First-principles data

Calculations on MgFeGe4 (No. 140) with r2SCAN + spin-orbit coupling yield a μ_orb of Fe (spins ∥ c) of 0.020 μB and a μ_orb of Fe (spins ∥ a) of 0.044 μB.
With r²SCAN, we obtain for NbVC (No. 156) a lowest plasmon energy ħω_pl of 19.64 eV and a hyperbolic spectral bandwidth Δ(ħω) of 0.00 eV.
With r²SCAN, we obtain for the 193Ir Mössbauer effect in MoRuRhIr (No. 47) an iridium quadrupole splitting Δ of 0.48 mm/s, a V_zz(Ir) of 3.07 ×10²¹ V/m² and a quadrupole asymmetry parameter for iridium of 0.25.
Calculations on the 193Ir Mössbauer spectrum of NiIrSbO6 (P42nm) with r²SCAN yield an iridium quadrupole splitting Δ of 3.60 mm/s, a V_zz(Ir) of 23.1 ×10²¹ V/m² and a quadrupole asymmetry parameter for iridium of 0.25.
Calculations on the 197Au Mössbauer effect in Y5Cu4Au (No. 123) with r²SCAN yield a gold quadrupole splitting Δ of -0.82 mm/s, a V_zz(Au) of -7.76 ×10²¹ V/m² and a quadrupole asymmetry parameter for gold of 0.00.
With r²SCAN, we obtain for the 197Au Mössbauer effect in Na2AuSn3 (No. 194) a gold quadrupole splitting Δ of 3.72 mm/s, a V_zz(Au) of 35.1 ×10²¹ V/m² and a quadrupole asymmetry parameter for gold of 0.00.
With r2SCAN+rVV10, we obtain for ordered K2AuSb0.5As0.5 (No. 38) a V_zz(Au) of -49.4 ×10²¹ V/m², a quadrupole asymmetry parameter for gold of 0.10, a magnitude of the Au quadrupole coupling constant of 653 MHz and a highest Au NQR frequency of 327 MHz.
With r²SCAN, we obtain for Pd4PtBi2 (No. 12) a V_zz(Pt) of -16.2 ×10²¹ V/m² and a quadrupole asymmetry parameter for platinum of 0.31.
With r2SCAN with HSE06 band edges, we obtain for Cl_{O} in thoreaulite (SnTa2O6) (at (0.07, 0.08, 0.59), Wyckoff 8f, defect E_form minimized over allowed chemical potentials) a ΔE_f(q = +1) with the Fermi energy at the VBM of 0.03 eV.
Calculations on Cs3AcNp2Te6 (No. 12) with r2SCAN+rVV10 yield a ⟨V_Bader⟩(Cs) of 41.1 Å^3, a ⟨V_Bader⟩(Ac) of 27.7 Å^3, a ⟨V_Bader⟩(Np) of 24.6 Å^3 and a ⟨V_Bader⟩(Te) of 51.6 Å^3.
Calculations on conduction electrons in 8H-zinc sulfide (No. 186) with HSE06 + spin-orbit coupling yield a maximum power factor per unit relaxation time (PF/τ) at 900 K of 8.8 ×10¹⁰ W/(m K² s).
With r²SCAN, we obtain for the 193Ir Mössbauer effect in Ni2IrSb (No. 123) an iridium quadrupole splitting Δ of -3.55 mm/s, a V_zz(Ir) of -23.0 ×10²¹ V/m² and a quadrupole asymmetry parameter for iridium of 0.00.
Calculations on TiMo2Se4S2 (No. 156) with HSE06 + spin-orbit coupling yield an undoped c-axis Seebeck coefficient at room temperature of 122 μV/K, an undoped c-axis Seebeck coefficient at 600 K of 74 μV/K and an undoped c-axis Seebeck coefficient at 900 K of 174 μV/K.
Calculations on SrCaPdPt (No. 38) with r²SCAN yield a V_zz(Pt) of -15.2 ×10²¹ V/m² and a quadrupole asymmetry parameter for platinum of 0.96.
With r²SCAN, we obtain for Mg14HfSn (No. 38) a number of interstitial electrons per formula unit of 0.47.
With r²SCAN, we obtain for NiPdCu (No. 107) a DOS at the Fermi level of 0.94 per eV per atom and a band-structure Sommerfeld coefficient γ_band of 6.66 mJ/(mol K²).
With r²SCAN, we obtain for Ba2RhPtIn6 (Immm) a V_zz(Pt) of 1.63 ×10²¹ V/m² and a quadrupole asymmetry parameter for platinum of 0.56.
With r2SCAN+rVV10, we obtain for Ba6TeS4 (No. 63) an atomic volume of 35.9 Å³/atom.
Calculations on Ga_{Ge} in TlAlGeS3 (No. 11) with HSE (remark: further charges may be stable) yield a trap level E_t − E_v (1-/1+) of 0.42 eV and a trap depth E_c − E_t (1-/1+) of 0.69 eV.
Calculations on Ag2CuAsS4 (No. 82) with r²SCAN yield a one-dimensional rms displacement of Ag atoms at 298 K of 0.187 Å, a one-dimensional rms displacement of Cu atoms at 298 K of 0.149 Å, a one-dimensional rms displacement of As atoms at 298 K of 0.097 Å and a one-dimensional rms displacement of S atoms at 298 K of 0.127 Å.
With r²SCAN, we obtain for the 193Ir Mössbauer spectrum of Y2Co2IrB6 (Cmmm) an iridium quadrupole splitting Δ of -4.56 mm/s, a V_zz(Ir) of -27.9 ×10²¹ V/m² and a quadrupole asymmetry parameter for iridium of 0.61.
Calculations on holes in Cu2CdGeSe2S2 (Fmm2) with HSE06 + spin-orbit coupling yield a S at carrier concentration 1e+18 cm⁻³ and T = 300 K of 501 μV/K, a S at carrier concentration 1e+19 cm⁻³ and T = 300 K of 310 μV/K, a S at carrier concentration 1e+20 cm⁻³ and T = 300 K of 159 μV/K and a S at carrier concentration 1e+21 cm⁻³ and T = 300 K of 65 μV/K.
Calculations on HgAu2F8 (No. 124) with r2SCAN + spin-orbit coupling yield an intrinsic charge-carrier density (n_i, 900 K) of 2.8e+15 cm^-3.
Calculations on TeSe5 (C2) with HSE06 + spin-orbit coupling yield an intrinsic Seebeck coefficient at 600 K with DOS scattering of -988 μV/K.
Calculations on Ba2Au3In6 (No. 189) with r²SCAN yield a V_zz(Au) of -8.06 ×10²¹ V/m² and a quadrupole asymmetry parameter for gold of 0.89.
Calculations on LuAP perovskite with GW (G0W0 from r2SCAN) yield a calculated E_g of 8.69 eV.
Calculations on ScV2Pt9 (P4/mmm) with r2SCAN + spin-orbit coupling yield a magneto-crystalline anisotropy energy density K_MCA of 0.82 MJ/m³ and a MCA energy of 0.47 meV per magnetic atom.
With r²SCAN, we obtain for HfRhAu2 (No. 63) a V_zz(Au) of 14.7 ×10²¹ V/m², a quadrupole asymmetry parameter for gold of 0.15, a magnitude of the Au quadrupole coupling constant of 194 MHz and a highest Au NQR frequency of 97.5 MHz.
With r2SCAN with HSE06 band edges, we obtain for Zr_{Nb} in ZnZrNb2O8 (No. 3) (Wyckoff position 1c at (0.5, 0.52, 0), growth conditions giving the defect its lowest formation energy) (remark: further charges may be stable) a ΔE_f(q = -1) with the Fermi energy at the VBM of 3.03 eV.
With r2SCAN+rVV10, we obtain for CdZn2Se3 (Cc) a one-dimensional rms displacement of Cd atoms at 298 K of 0.130 Å, a one-dimensional rms displacement of Zn atoms at 298 K of 0.119 Å and a one-dimensional rms displacement of Se atoms at 298 K of 0.106 Å.
With r²SCAN, we obtain for the 193Ir Mössbauer spectrum of BaCaLa2Ir (P4/mmm) an iridium quadrupole splitting Δ of -5.76 mm/s, a V_zz(Ir) of -37.3 ×10²¹ V/m² and a quadrupole asymmetry parameter for iridium of 0.00.
Calculations on Sb2TeSe2(0001) covered by tetragonal BaTiO3(110) with r2SCAN+rVV10 yield an interfacial dipole energy of -0.09 eV.